DFT results

ωB97M-V/SMD//B3LYP-D4 predicts that the first transition state in the aqueous cleavage of the Si-Si bond of SiF-Si at a corner of a ten-atom cage cut from silicon and capped with H, as on a (111) face (a cluster model of silicon) by HF with H3O⁺ (3 further explicit waters, etchant at 1 mol/L, its parts already together, associative path; at this point: Si-F forms and H transfer) has a WBI of the Si–Si bond to the leaving group of 0.84, an IAO atomic charge at the Si centre of 0.71 e, an IAO charge on the leaving Si of 0.10 e and a Si-F Wiberg bond order (forming bond) of 0.26. rev-vdW-DF2 predicts that Mg substituting for Mo in free-standing monolayer 2H-MoSe₂ (remark: a lower bound, as the guest's own compounds aren't counted; not checked against measurements) has an uncharged-defect formation energy (Mo-rich, μ_Mg from bulk hcp Mg) of 2.95 eV and an uncharged-defect formation energy (Se-rich, μ_Mg from bulk hcp Mg) of 1.10 eV. DD-r²SCAN gives C on Si's site next to Hf on Si's site in α-quartz SiO2 (P3221) (in its lowest form at each charge) (remark: not checked against measurements) a relaxation volume ΔV_rel of the 0 charge state of -3.6 Å^3, a slope of the defect formation energy versus biaxial strain in the (001) plane (tensile positive) for charge state 0 of 9 meV/%, a dE_f/dε for uniaxial stress ∥ [100] (ε > 0 in tension, q = 0, min. over orientations) of -50 meV/% and a highest slope of formation energy vs. tensile strain among defect orientations, uniaxial stress along [100], charge 0 of 85 meV/%. DD-r²SCAN predicts that tin on the gallium site complexed with an interstitial fluorine atom (Sn_Ga–Fᵢ) in monoclinic InGaZnO₄ (IGZO) (P2/m) (with its cations ordered, net spin 1 μB at charge +1 and 0 μB at charge 0) (remark: from an extrapolated curve; such values missed their lab check) has a Franck–Condon relaxation energy in charge state +1 after a vertical transition from charge state 0 of 1.39 eV. r²SCAN+rVV10//rev-vdW-DF2 predicts that the reaction Ti(CH3CH(CH3)O)3(CH3C(CH3)O)* → Ti(CH3CH(CH3)O)3* + CH3C(CH3)O* on Si/Ti-terminated C54-TiSi2(131) (axes a < b < c) (remark: the same calculation in rev-vdW-DF2 missed its lab check) has a barrier height from the adsorbed reactant to the transition state of 0.82 eV. LAK on r²SCAN geometries predicts that an O atom (neighbours Ga at 1.86 Å (which has 4 O), Ga at 1.98 Å (5 O), In at 2.18 Å (6 O), In at 2.26 Å (5 O); 3.97 Å from the defect) at an O vacancy (charge 0; the missing O was bonded to 2 In and 1 Ga; nearest metals In at 1.7 Å, In at 1.9 Å, Ga at 2.6 Å, Ga at 3.1 Å and Ga at 3.4 Å) in amorphous InGaZnO_x (In/Ga/Zn molar ratio 3/2/1) (remark: such values missed their lab check; a learned potential made the glass) has a C_Q(¹⁷O) of -1.98 MHz and a quadrupolar asymmetry parameter η_Q of 0.58. ωB97M-V/C-PCM//B3LYP-D4 gives the aqueous cleavage of the Si-Sb bond of SiH2(OH)-SbH2 (a cluster model of antimony-doped silicon) by water (helped by NH3) (3 further explicit waters, etchant at 1 mol/L, associative path) (remark: this method missed its lab check) a ΔG‡ at 25 °C (maximum rise in G from the reactants or any prior minimum) of 49.6 kJ mol⁻¹ and a log10 of the reaction rate per bond in 1/s from the Eyring equation at 25 °C with 1 M etchant of 4.1. LDA gives BaTiO₃ (perovskite) with 2 K_Ba and 1 O-site vacancy per 8 f.u. (lowest arrangement found, stress-free, space group Cm, pseudocubic axes a ≤ b ≤ c, single domain at 0 K and fixed strain) (remark: the same calculation in r2SCAN+rVV10 missed its lab check; the field probably drives it into or near another form; the cell is polar, so this may be a frozen ferroelectric's response) a b-axis relative permittivity between −1 and +1 MV/cm of 187, a b-axis induced polarization at E = 1 MV/cm (stiffer bias polarity) of 5.24 μC/cm2, an energy-storage density W at E = 1 MV/cm (E ∥ b, stiffer polarity) of 2.39 J/cm³, a ΔP_b from 0 to 1 MV/cm (E ∥ b, softer sense) of 27.67 μC/cm2 and a stored energy density ∫E dP from 0 to 1 MV/cm along b, on the softer side of the P–E curve of 19.04 J/cm³. HSE06 on r²SCAN geometries predicts that an O atom (bonded to 3 Ga; 2.79 Å from the defect) at an O vacancy holding two H (charge +2; as one H on metal and a hydroxyl; the missing O was bonded to 3 Ga; nearest metals Ga at 1.9 Å, Ga at 2.2 Å, Ga at 2.3 Å, In at 3.5 Å and Ga at 3.7 Å) in amorphous In-Ga oxide (In:Ga = 1:5) (remark: such values missed their lab check; a learned potential made the glass) has a C_Q(¹⁷O) of 4.93 MHz. r2SCAN gives an Si-site Sb substitution at the coincidence interface joining tetragonal MoSi₂(110) to O-terminated α-quartz-type SiO₂(0001) (most stable site, one solute atom per 1.59 nm², matched at 9:7 surface cells, rotated by 19°, SiO2 strained by 4.4% and 4%) (remark: an idealized interface, with no sites tried inside the SiO2; the partner has distorted) a smallest Sb-Mo spacing around the Sb solute of 2.68 Å, a smallest Sb-Si spacing around the Sb solute of 2.71 Å, a smallest Sb-O spacing around the Sb solute of 3.18 Å, a Bader partial charge of the Sb impurity atom of -0.22 e and a Voronoi atomic volume of segregated Sb of 22.2 Å^3. HSE06 ΔSCF on r²SCAN geometries predicts that lead on the zinc site (Pb_Zn) in zinc-blende ZnS (charge +2, atom: Zn with 4 S at 2.30 to 2.42 Å, 3.9 Å from the defect) (remark: such values missed their lab check, which had only other elements) has a ΔE_B(Zn 2p) relative to the perfect crystal of 0.85 eV. r2SCAN predicts that palladium hopping between interstitial positions in sinoite (disilicon dinitride oxide) (path: the lowest for long-range travel along one line, charge +1) (remark: a rival form or path lies close; the supercell may bias an open shell's anisotropy; not checked against measurements) has a strain derivative of the migration barrier for biaxial strain in the (001) plane (tensile positive) of -83 meV/% and a slope of the hopping barrier versus tensile strain for uniaxial loading along [100] of -3 meV/%.